Crystal; Symmetry; Theory; Mean linear thermal expansion coefficient at room temperature (full QHA, PBEsol) [ppm/K]
Au2TiAl; Fm-3m, no. 225; PBEsol, fully quasi-harmonic; 16.0